Simulation summary

bixbyite Y₂O₃, aluminum–hafnium defect pair (Al_Y–Hf_Y), charge 0, spin 1/2, on the Y site with 6 O at a mean 2.28 Å and the Y site with 6 O at a mean 2.28 Å, about C1 symmetry, nucleus: O with 4 Y at 2.23 to 2.31 Å, 4.09 Å from the atom with the most spin
functional: DD-PBE0 on HSE06 geometries
remark: the sign means little, as η is near 1
¹⁷O quadrupolar coupling constant C_Q: -0.91 MHz

β-Ga₂O₃ [C2/m], calcium substitutional on gallium (Ca_Ga), charge 0, spin 1/2, on the Ga site with 6 O at a mean 2.00 Å, about C1 symmetry, nucleus: O with 3 Ga at 1.86 to 1.95 Å, 2.77 Å from the atom with the most spin
functional: r2SCAN on HSE06 geometries
¹⁷O quadrupolar coupling constant C_Q: 6.21 MHz
site spin magnetisation (Voronoi-cell integration): 0.054 electrons

baddeleyite (ZrO₂), fluorine–yttrium defect pair (F_O–Y_Zr), charge +1, spin 1/2, on the O site with 3 Zr at a mean 2.09 Å, about C1 symmetry, nucleus: O with 2 Zr at 2.16 to 2.18 Å and 1 Y at 2.40 Å, with the most spin
functional: r2SCAN on HSE06 geometries
¹⁷O quadrupolar coupling constant C_Q: -12.1 MHz
site spin magnetisation (Voronoi-cell integration): 0.680 electrons

rutile SnO₂ [P4₂/mnm], mercury substitutional on tin (Hg_Sn), charge 0, spin 1, about D2h symmetry, nucleus: O with 2 Sn at 2.04 to 2.05 Å and 1 Hg at 2.17 Å, 2.17 Å from the atom with the most spin, mean of 4 alike
functional: r2SCAN on HSE06 geometries
¹⁷O quadrupolar coupling constant C_Q: 8.34 MHz
site spin magnetisation (Voronoi-cell integration): 0.235 electrons

ordered Hf₀.₅Zr₀.₅O₂ [Pc], lanthanum–nitrogen defect pair (La_Zr–N_O), polar orthorhombic phase, Hf and Zr in alternate (001) planes, charge +1, spin 1/2, on the O site with 2 Hf and 2 Zr at a mean 2.19 Å, about C1 symmetry, nucleus: O with 1 N at 1.35 Å, 1 Zr at 2.25 Å and 2 Hf at 2.33 to 2.45 Å, 1.35 Å from the atom with the most spin
functional: r2SCAN on HSE06 geometries
¹⁷O quadrupolar coupling constant C_Q: -11.2 MHz
site spin magnetisation (Voronoi-cell integration): 0.216 electrons

baddeleyite-type HfO₂, lanthanum–lithium defect pair (La_Hf–Liᵢ), charge +2, spin 1, about C1 symmetry, nucleus: O with 3 Hf at 2.11 to 2.26 Å, 1 O at 2.22 Å and 1 Li at 2.26 Å, 2.22 Å from the atom with the most spin
functional: r2SCAN on HSE06 geometries
¹⁷O quadrupolar coupling constant C_Q: -6.51 MHz
site spin magnetisation (Voronoi-cell integration): 0.400 electrons

alpha-quartz GeO₂ [P3₁21], hafnium–vacancy defect pair (Hf_Ge–V_O), charge +1, spin 1/2, about C1 symmetry, nucleus: O with 2 Ge at 1.74 Å, 4.43 Å from the atom with the most spin
functional: r2SCAN on HSE06 geometries
remark: this charge is never the stable one
¹⁷O quadrupolar coupling constant C_Q: -7.36 MHz
site spin magnetisation (Voronoi-cell integration): 0.007 electrons

hexagonal La₂O₃ [P-3m1], cobalt substitutional on lanthanum (Co_La), charge +3, spin 5/2, about Cs symmetry, nucleus: O with 1 Co at 1.79 Å and 3 La at 2.65 to 3.21 Å, 1.79 Å from the atom with the most spin
functional: r2SCAN on HSE06 geometries
remark: a lower, rearranged state exists
¹⁷O quadrupolar coupling constant C_Q: 1.42 MHz
site spin magnetisation (Voronoi-cell integration): 0.454 electrons

rutile TiO₂, fluorine–fluorine defect pair (F_O–F_O), charge +1, spin 1/2, about C1 symmetry, nucleus: O with 3 Ti at 1.88 to 2.03 Å, 2.03 Å from the atom with the most spin
functional: PBEsol on HSE06 geometries
remark: this charge is never the stable one; the sign means little, as η is near 1
¹⁷O quadrupolar coupling constant C_Q: 0.89 MHz

zircon (ZrSiO₄), lanthanum–vacancy defect pair (La_Zr–V_O), charge 0, spin 1/2, about Cs symmetry, nucleus: O with 1 Si at 1.63 Å and 2 Zr at 2.13 to 2.34 Å, 3.3 Å from the atom with the most spin, mean of 2 alike
functional: HSE06
remark: this charge is never the stable one; the sign means little, as η is near 1
¹⁷O quadrupolar coupling constant C_Q: -2.96 MHz
asymmetry parameter of the electric-field-gradient (EFG) tensor: 0.91

wurtzite ZnO [P6₃mc], copper–sulfur defect pair (Cu_Zn–S_O), charge 0, spin 1/2, about Cs symmetry, nucleus: O with 3 Zn at 1.94 Å and 1 Cu at 2.12 Å, 2.12 Å from the atom with the most spin
functional: HSE06
¹⁷O quadrupolar coupling constant C_Q: 1.88 MHz
asymmetry parameter of the electric-field-gradient (EFG) tensor: 0.40
site spin magnetisation (Voronoi-cell integration): 0.003 electrons
atomic p spin population ρ_p (PAW sphere): 0.004 electrons

quartz (SiO₂) [P3₂21], hafnium–tin defect pair (Hf_Si–Sn_Si), charge +1, spin 1/2, about C1 symmetry, nucleus: O with 1 Si at 1.62 Å and 1 Hf at 1.92 Å, 2.56 Å from the atom with the most spin
functional: r2SCAN on HSE06 geometries
¹⁷O quadrupolar coupling constant C_Q: -2.50 MHz
site spin magnetisation (Voronoi-cell integration): 0.061 electrons

sinoite (Si₂N₂O), boron–phosphorus defect pair (B_Si–P_Si), charge -1, spin 1/2, about C1 symmetry, nucleus: O with 1 Si at 1.63 Å and 1 P at 1.65 Å, 1.65 Å from the atom with the most spin
functional: r2SCAN on HSE06 geometries
remark: this charge is never the stable one
¹⁷O quadrupolar coupling constant C_Q: -6.95 MHz
site spin magnetisation (Voronoi-cell integration): 0.108 electrons

MgO [Fm-3m], N on O's site next to Na on Mg's site, charge +1, spin 1/2, about Cs symmetry, nucleus: O with 6 Mg at 2.09 to 2.17 Å, 2.7 Å from the atom with the most spin, mean of 2 alike
functional: HSE06
remark: this charge is never the stable one; the sign means little, as η is near 1
¹⁷O quadrupolar coupling constant C_Q: 0.78 MHz
asymmetry parameter of the electric-field-gradient (EFG) tensor: 0.97

alpha-Al₂O₃ [R-3c], nitrogen–silicon defect pair (N_O–Si_Al), charge -1, spin 1/2, about C1 symmetry, nucleus: O with 3 Al at 1.77 to 1.89 Å, 2.49 Å from the atom with the most spin
functional: r2SCAN on HSE06 geometries
remark: this charge is never the stable one
¹⁷O quadrupolar coupling constant C_Q: 2.88 MHz
site spin magnetisation (Voronoi-cell integration): 0.098 electrons

HfSiO₄ [I4₁/amd], phosphorus–hydrogen defect pair (P_Si–Hᵢ), charge -1, spin 1/2, about C1 symmetry, nucleus: O with 1 P at 1.73 Å and 2 Hf at 2.09 to 2.12 Å, 1.73 Å from the atom with the most spin
functional: PBEsol on HSE06 geometries
remark: this charge is never the stable one; the sign means little, as η is near 1
¹⁷O quadrupolar coupling constant C_Q: -3.47 MHz